{"formula": "Co substitutional for Si at the C11b WSi2 (211) twin boundary", "case": "one impurity atom per 0.85 nm²", "xc": "RPBE", "remark": "not checked against measurements; the solute relaxes over 1 Å off that site", "energy of the solute at its most stable segregation site minus that on a substitutional site in bulk WSi2 [eV]": -2.18}
{"formula": "CuAu-I Ga0.5Al0.5As", "case": "cobalt interstitial (Co_i), alloy with an ordered atomic arrangement", "xc": "r2SCAN", "remark": "a lower state may be missing", "unpaired electron count at charge +1": 2, "unpaired electron count at charge 0": 1, "unpaired electron count at charge -1": 0.0, "Co local moment for q = +1 (PAW sphere) [μ_B]": 1.81, "Co local moment for q = 0 (PAW sphere) [μ_B]": 1.21}
{"formula": "dissociative loss of Br from Al(N(CH3)2)2Br* to Al(N(CH3)2)2* + Br* on Al-terminated ZrAl3(110) of D0₂₃ type", "xc": "r²SCAN+rVV10//rev-vdW-DF2", "remark": "the same calculation in rev-vdW-DF2 missed its lab check", "reaction barrier measured from the adsorbed reactant [eV]": 0.24, "transition-state energy referenced to the vapor-phase reactant [eV]": -2.97}
{"formula": "polar orthorhombic (Pca21) Hf0.75Zr0.25O2 with Sr on 3.12% of the cation sites and compensating vacancies on 1.56% of the O sites", "case": "fully relaxed, one Hf23Zr8SrO63 SQS, uniform switching through the tetragonal P4_2/nmc structure", "xc": "LDA", "remark": "the same calculation in r2SCAN+rVV10 missed its lab check; real films switch at far lower fields", "forward intrinsic coercive field (maximum-slope estimate from the switching path) [MV/cm]": 12.3, "intrinsic coercive field from the maximum slope of the switching path, backward [MV/cm]": 9.8}
{"formula": "beta-Si3N4", "sg": "P63/m", "case": "P on Si's site next to P on Si's site, net spin 1 μB at charge +1 and 0 μB at charge 0, in a metastable form at charge 0", "xc": "HSE06 + one-dimensional multiphonon theory", "remark": "one charge is never the lowest (negative U); depends on where the coupling is taken; such values missed their lab check badly, and real capture can be far faster", "direct nonradiative multiphonon hole capture cross section at T = 300 K, initial charge state 0 [cm²]": 2.1e-19, "direct nonradiative multiphonon hole capture cross section at T = 150 K, initial charge state 0 [cm²]": 8.6e-20, "direct nonradiative multiphonon hole capture cross section at T = 450 K, initial charge state 0 [cm²]": 6.4e-19, "hole capture coefficient Cp at 300 K by direct multiphonon capture, initial charge state 0 [cm³/s]": 2.4e-12, "local Arrhenius activation energy of the cross-section for capturing a hole at charge 0, near 300 K [eV]": 0.06}
{"formula": "pre-reaction complex of the gas-phase ligand exchange WH3Cl3 + AlH3 → WH4Cl2 + AlH2Cl", "case": "singlet spin state", "xc": "ωB97X-D3(BJ)", "entropy difference ΔS vs. free reactants (298 K, 1 bar) [J/(mol K)]": -143.1, "W–Al bond length (additional bond between the reactants) [Å]": 2.74, "MBO of the extra W–Al bond between the two reactants": 0.46, "H–Al bond length (additional bond between the reactants) [Å]": 1.80, "MBO of the extra H–Al bond between the two reactants": 0.29, "Hirshfeld group charge Q of the atoms originating from the first reactant [e]": -0.05}
{"formula": "amorphous ternary oxide containing indium and zinc in a mole ratio of 2 to 1", "case": "O atom (bonded to 4 In; 3.89 Å from the defect) at an O vacancy holding two H (charge +2; as one H on metal and a hydroxyl; the missing O was bonded to 2 In and 2 Zn; nearest metals Zn at 2.2 Å, In at 2.2 Å, Zn at 2.3 Å, In at 2.6 Å and In at 2.9 Å)", "xc": "LAK on r²SCAN geometries", "remark": "such values missed their lab check; a learned potential made the glass; includes a lasting rearrangement of the glass; the sign means little, as η is near 1", "nuclear quadrupole coupling constant C_Q of ¹⁷O [MHz]": 1.03}
{"formula": "amorphous ternary oxide containing indium and gallium in a mole ratio of 2 to 1", "case": "O atom (bonded to 3 In and 1 Ga; 2.29 Å from the defect) at an O vacancy with one H 2.8 Å away (charge -1; as H on metal; the missing O was bonded to 2 In and 2 Ga; the metals nearest to the vacant site are In at 1.8 Å, Ga at 1.9 Å, In at 2.2 Å, Ga at 2.5 Å and Ga at 3.6 Å)", "xc": "r2SCAN", "remark": "such values missed their lab check; a learned potential made the glass; metals trap two of the electrons, and in HSE06 such forms are almost never as stable as charge +1; includes a lasting rearrangement of the glass; the sign means little, as η is near 1", "nuclear quadrupole coupling constant C_Q of ¹⁷O [MHz]": 3.93, "quadrupolar asymmetry": 0.90}
{"formula": "Ru", "sg": "P63/mmc", "case": "in shear on (0001) along [2-1-10], other stresses relaxed", "xc": "r2SCAN", "shear force per unit deformed area at 1.4% shear strain [GPa]": 2.78, "shear force per unit deformed area at 3.5% shear strain [GPa]": 6.85, "shear force per unit deformed area at 7% shear strain [GPa]": 13.0}
{"formula": "thermal ALD cycle Rh(CH2CHCH2)(CO)2/purge/O2/purge/H2/purge for Rh growth on Rh(100)", "case": "doses: 10 Pa for 2 s then 100 Pa for 10 s then 100 Pa for 10 s, with 5 s purges", "xc": "a mean-field microkinetic model on optB88-vdW//rev-vdW-DF2 (worse than guessing on published processes)", "remark": "this model missed its lab check; the model has no sink for the precursor's carbon, so any that stays limits growth; saturation is unsure, as dense layers rebuild the surface; self-limited growth", "net Rh growth per cycle at 100 °C [atoms/nm²]": 3.3, "net Rh growth per cycle at 200 °C [atoms/nm²]": 4.4, "net Rh growth per cycle at 300 °C [atoms/nm²]": 4.4, "net Rh growth per cycle at 400 °C [atoms/nm²]": 4.4}
{"formula": "NiAl", "sg": "Pm-3m", "case": "Bi migration by the vacancy mechanism, on Al's site, paired with a vacancy of Al", "xc": "r2SCAN", "Bader charge on Bi at the saddle point [e]": -0.08, "transition-state bismuth magnetic moment [μ_B]": 0, "saddle-point relaxation volume [Å^3]": 12.2, "closest Bi-Ni contact in the saddle-point configuration [Å]": 2.56, "closest Bi-Al contact in the saddle-point configuration [Å]": 2.93}
{"formula": "a single Na adatom on monolayer MoS2", "xc": "transition-state theory on HSE06//r²SCAN+rVV10 with r²SCAN+rVV10's prefactor", "remark": "the same calculation in r2SCAN+rVV10 missed its lab check on barriers; the program warned about an electronic state", "single-path hopping rate in the most favorable direction at 25 °C [s⁻¹]": 3.2e+10, "single-path hopping rate in the most favorable direction at 100 °C [s⁻¹]": 7.7e+10}
{"formula": "single W adatom at a type-A step edge (square microfacet) of Os(0001)", "xc": "transition-state theory on r²SCAN+rVV10", "remark": "this method missed its lab check on barriers", "single-path hop rate of a step-attached adatom along the step foot at 25 °C [s⁻¹]": 1.1e-14, "single-path hop rate of a step-attached adatom along the step foot at 100 °C [s⁻¹]": 2.3e-09, "single-path hop rate of a step-attached adatom along the step foot at 250 °C [s⁻¹]": 0.0027, "single-path hop rate of a step-attached adatom along the step foot at 400 °C [s⁻¹]": 6.3}
{"formula": "amorphous ternary oxide containing gallium and zinc in a mole ratio of 2 to 1", "case": "O atom (bonded to 2 Ga and 1 Zn at 1.83 to 1.96 Å), no defects, quench #5", "xc": "r²SCAN with semicore states", "remark": "such values missed their lab check; a learned potential made the glass", "nuclear quadrupole coupling constant C_Q of ¹⁷O [MHz]": 5.22}
{"formula": "clean monoclinic ZrO2(-111) surface", "case": "N atom (bonded to N and C, and to Zr of the surface) of intact adsorbed benzotriazole, at a coverage of 0.75/nm²", "xc": "r²SCAN ΔSCF on r²SCAN+rVV10 geometries", "remark": "not checked against measurements; less sure, as electrons probably drifted into a level that the hole pulls down", "core-level N 1s binding-energy shift (relative to N bonded to N and C in gaseous benzotriazole) [eV]": 0.66, "final-state (screening) part of the N 1s shift (relative to N bonded to N and C in gaseous benzotriazole) [eV]": -1.56}
{"formula": "As on Ga's site near the interface of HfO2 on GaAs(110)", "case": "4.9 Å into the GaAs from interface 2, the lower (110) face of GaAs against HfO2, at a site bonded to 4 As", "xc": "HISS", "remark": "one site in one model; the same calculation in HSE06 missed its lab check", "E(+2/+1) − EV, with EV of GaAs [eV]": 0.44, "E(+1/0) − EV, with EV of GaAs [eV]": 0.84, "E(0/-2) − EV, with EV of GaAs [eV]": 1.46}
{"formula": "an intermediate of the gas-phase ligand exchange W(CH3)F5 + Al(CH3)3 → W(CH3)2F4 + Al(CH3)2F", "case": "singlet, with both the old and the new bonds", "xc": "PW6B95-D3(BJ)//ωB97X-D3(BJ)", "remark": "not checked against measurements", "enthalpy relative to the separated reactants at 298 K [kJ/mol]": -93.8}
{"formula": "boron arsenide", "sg": "F-43m", "case": "O interstitial at the B-core 30° Shockley partial dislocation, Burgers vector 1/6⟨112⟩, line along ⟨110⟩, glide plane (111), core structure: glide set, with its core atoms paired along the line, one defect per 13.5 Å of line", "xc": "HSE06 on r²SCAN geometries", "remark": "not checked against measurements", "lowest-formation-energy charge state in the dislocation core, EF at midgap [e]": 0.00, "most stable charge state in the bulk with the Fermi level at mid-gap [e]": 0.00}
{"formula": "interstitial H in amorphous In-Sn oxide (In:Sn = 1:1)", "case": "mean over 7 sites with 1 In + 1 Sn around the site, Fermi level at the conduction band minimum, against ½H2", "xc": "HSE06", "remark": "a learned potential made the glass; not checked against measurements", "energy of formation at charge -1, taking only the hydride form for charge -1 [eV]": 1.76}
{"formula": "Pca2₁ ZrO2 with an uncompensated oxygen-vacancy concentration of 1.56% of the O sublattice", "case": "pseudomorphic to the polar phase's (001) plane biaxially strained by 0%, adopting its own minimum-energy orientation, Zr32O63 cell", "xc": "LDA", "remark": "not checked against measurements", "total energy difference with respect to the Pca2_1 ferroelectric film [meV per formula unit]": 0.0}
{"formula": "a-In-Al-O (In:Al = 2:1) containing an H_i defect", "case": "mean over sites, EF = E_CBM, vs. ½H2", "xc": "HSE06 (relaxed in HSE06)", "remark": "a learned potential made the glass; not checked against measurements; some of its traps are shallow in r2SCAN, and may ionise in a larger cell", "formation energy in charge state -1 [eV]": 0.38}
{"formula": "lone calcium adatom on suspended monolayer 1H-TaS2 with one oxygen dopant replacing an S atom of the upper face", "case": "at the energy maximum along the penetration reaction coordinate", "xc": "rev-vdW-DF2", "shortest Ca-Ta distance [Å]": 3.07, "distortion energy of the sheet [eV]": 5.42}
{"formula": "amorphous HfO2 with 6.7 F per nm²", "case": "Cl atom (in Cl5Si2; bonded to Si, and to Hf of the surface) of reacted Si2Cl6 (split into Cl5FSi2 (with F from the slab, on Hf) and Cl (on Hf)), coverage 0.84 per nm²", "xc": "r²SCAN+rVV10", "remark": "one small patch, and a learned potential made the glass; the surface is metastable, as it has a lower form; other products may be lower", "bonded Cl–Si distance [Å]": 2.07, "Cl–Hf(surf) bond length [Å]": 3.06, "perpendicular height above the outermost heavy atom of the adsorbate-free substrate [Å]": -0.6}
{"formula": "hydroxylated α-Al2O3(0001), with 15.3 bridging OH per nm²", "case": "reaction O-AlEt2* + O3 → O-AlEt(OOOEt)* (oxidant's insertion; following O-H* + AlEt3 → O-AlEt2* + C2H6; the grafted Al is bonded to one O and one OH of the surface), 1.37 nm² cell", "xc": "RPBE//r²SCAN+rVV10", "remark": "not checked against measurements; an electron probably moves on adsorption; the surface has already gained unpaired spins", "adsorption energy of the reactant before it reacts (negative values mean binding) [eV]": -0.71}
{"formula": "iron", "sg": "Im-3m", "case": "(100) cleavage through a layer of substitutional Sb on Fe sites, 3.22 Sb atoms/nm² (1 per 4 primitive surface cells), charge-neutral supercell, cleaved between atomic layers 1.39 Å apart", "xc": "PBEsol", "maximum local magnetic moment at a rigid opening of 0.25 Å [μ_B]": 2.52, "maximum local magnetic moment at a rigid opening of 0.45 Å [μ_B]": 2.60, "maximum local magnetic moment at a rigid opening of 0.59 Å [μ_B]": 2.63, "maximum local magnetic moment at a rigid opening of 0.65 Å [μ_B]": 2.64, "maximum local magnetic moment at a rigid opening of 0.9 Å [μ_B]": 2.69, "maximum local magnetic moment at a rigid opening of 1.4 Å [μ_B]": 2.83}
{"formula": "HfZrO4", "sg": "Pc", "case": "S on O's site, on the O site with 2 Hf + 2 Zr neighbours at a mean 2.19 Å, net spin 0 μB at charge +6 and 1 μB at charge +5", "xc": "HSE06 + one-dimensional multiphonon theory", "remark": "it has rearranged away from the named sites; one charge is never the lowest (negative U); an unsure charge correction; the carrier changes its orbital on the way; a lower structure may be missing; the host also self-traps holes; the repulsion is overstated; such values missed their lab check badly, and real capture can be far faster", "direct nonradiative multiphonon hole capture cross section at T = 300 K, initial charge state +5 [cm²]": 1.2e-24, "direct nonradiative multiphonon hole capture cross section at T = 450 K, initial charge state +5 [cm²]": 1.9e-23, "hole capture coefficient Cp at 300 K by direct multiphonon capture, initial charge state +5 [cm³/s]": 9e-18}
{"formula": "adsorbate-free Au(111)", "case": "reaction CoCp(CO)2 → Co(C5H5)(CO)* + CO* (dissociative adsorption), 1.16 nm² slab cell", "xc": "rev-vdW-DF2//r²SCAN+rVV10", "remark": "not checked against measurements", "adsorption energy of the reactant before it reacts (negative values mean binding) [eV]": -0.78, "reaction energy ΔE, separated reactants → product [eV]": -0.20}
{"formula": "Al on Si's site with added H near the interface of nitrided SiO2 on 4H-SiC(11-20)", "case": "2.1 Å into the 4H-SiC from interface 1", "xc": "r2SCAN", "remark": "one site in one model; its depth differs with its charge; not checked against measurements", "H binding energy at fixed charge state q = 0 (free-atom reference, positive = bound) [eV]": 4.05, "energy released on capture of an isolated hydrogen atom from vacuum (EF − EV = 0 in 4H-SiC) [eV]": 4.05, "H binding energy Eb (free-atom reference, positive if bound, EF at 4H-SiC midgap) [eV]": 2.83, "energy cost of removing the bound H as a free atom with EF at the conduction band edge of 4H-SiC [eV]": 1.53}
{"formula": "alpha-quartz GeO2", "sg": "P3121", "case": "F on O's site next to Hf on Ge's site, charge 0, spin 1/2, about C1 symmetry, nucleus: O with 2 Ge at 1.74 to 1.77 Å, 1.77 Å from the atom with the most spin, the higher in isotropic coupling's size of 2 such", "xc": "r²SCAN on HSE06 geometries", "remark": "this charge is never the stable one", "electric quadrupole interaction constant eQV_zz/h of O-17 [MHz]": -6.44, "net unpaired spin inside the atomic Voronoi polyhedron [electrons]": 0.141}
{"formula": "CHCHCHCHCCH* → CHCHCHCH* + CHC* on Hf/N-terminated HfN(100)", "xc": "optB88-vdW//rev-vdW-DF2", "remark": "the same calculation in rev-vdW-DF2 missed its lab check; a much lower path may exist", "reaction barrier measured from the adsorbed reactant [eV]": 1.24}
{"formula": "amorphous In-Zn oxide (In:Zn = 1:2)", "case": "Zn atom (bonded to 4 O at 1.96 to 2.04 Å) (the lower in coupling of 2 such), defect-free, quenched sample 4", "xc": "r²SCAN with semicore states", "remark": "such values missed their lab check; a learned potential made the glass", "⁶⁷Zn NQCC (C_Q) [MHz]": 15.1}
{"formula": "4H-silicon carbide", "case": "ruthenium interstitial (Ru_i), net magnetization 1 μB (q = +1), 0 μB (q = 0), metastable geometry for q = +1", "xc": "HSE06", "remark": "one charge is never the lowest (negative U); from an extrapolated curve; such barriers missed their lab check, and real ones can be far lower", "height of the crossing point above the initial-state minimum in the configuration coordinate diagram, hole capture at q = 0 [eV]": 1.24}